We ran DD-PBE0 on HSE06 geometries on the P(In)–P(In) pair in ZB indium(III) phosphide (charge +1, spin 1/2, about C1 symmetry, nucleus: P with 3 In at 2.55 to 2.56 Å and 1 P at 2.63 Å, with the most spin) (remark: this charge is never the stable one; the isotropic part lacks core polarization) and found that its ³¹P Fermi contact hyperfine constant is 853 MHz and its b(³¹P) (A∥ = a + 2b) is 84.6 MHz.

When the S(P)–S(P) pair in 3C-gallium(III) phosphide (charge +1, spin 1/2, about C2v symmetry, nucleus: P with 4 Ga at 2.36 Å, 5.97 Å from the atom with the most spin, mean of 4 alike) is calculated with r2SCAN on HSE06 geometries (remark: this charge is never the stable one; the isotropic part lacks core polarization), the ³¹P Fermi contact hyperfine constant is 41.1 MHz and the b(³¹P) (A∥ = a + 2b) is 2.26 MHz.

When the P(N)–N(i) pair in wurtzite gallium(III) nitride (space group P63mc) (charge 0, spin 1/2, about Cs symmetry, nucleus: P with 1 N at 1.61 Å and 4 Ga at 2.17 to 2.67 Å, part of the defect and with the most spin) is calculated with HSE06 hybrid DFT (remark: the isotropic part lacks core polarization), the ³¹P Fermi contact hyperfine constant is 146 MHz and the b(³¹P) (A∥ = a + 2b) is 221 MHz.